Rb2NbO3F, (100) slab, about 10 Å thick
functional: r²SCAN
ionization potential: 3.73 eV

LaOAt [P4/nmm], sheet, 2 layers
functional: HSE06+D3
ionization potential: 6.54 eV

Ruddlesden–Popper NaPrTiO4
functional: GGA-PBEsol
electronic density of states near the Fermi level (within about 0.4 eV): 0.816 states/eV per atom
spin polarisation near the Fermi level: 96.47 %
max. atomic spin moment ms: 1.808 μ_B

PtPd4Ni4 [I4/mmm], neutral Ni vacancy, 27-atom cell, from the pure elements
functional: r²SCAN
defect formation energy: 1.16 eV

VRuAg2 [P4/nmm]
functional: GGA-PBEsol
ΔHf: -0.04 eV/atom

ordered Cd0.6Zn0.4S(100) [C2], 8.9 Å film
functional: HISS
calculated lowest direct band-gap energy E_dir: 2.758 eV

YNi3Si2 [P6/mmm]
functional: PBEsol+U
mean atomic volume: 13.6 Å^3/atom

AlSiO3 [P-31m]
functional: DFT-LDA
electron effective mass m*: 1.11 m_0

Nb12Al3Sn [Pmmm]
functional: r2SCAN+SOC
electronic density of states near the Fermi level (within about 0.4 eV): 1.109 states/eV per atom

MgHfZrAg, (110) film, about 9 Å thick, with Au for the outermost Ag
functional: HSE
calculated VBM–CBM gap: 0.00 eV

KSnF3 (potassium trifluorostannate(II)) [R-3]
functional: DD-r2SCANH
calculated maximum gap around the Fermi energy: 7.020 eV
calculated gap between the highest occupied and lowest unoccupied levels: 7.020 eV

MoFe4Rh [F-43m]
functional: GGA-PBEsol
remark: doubtful
electronic density of states near the Fermi level (within about 0.4 eV): 0.997 states/eV per atom
spin polarisation near the Fermi level: 12.27 %
max. atomic spin moment ms: 1.557 μ_B